First-principles data

SevenNet-0 (machine-learned potential) predicts that a Pb atom occupying an As lattice site (PbAs) in monoclinic BiLa₄As₂ (space group P2₁/m) (1 out of 8) has a ΔE_sub of 2.33 eV.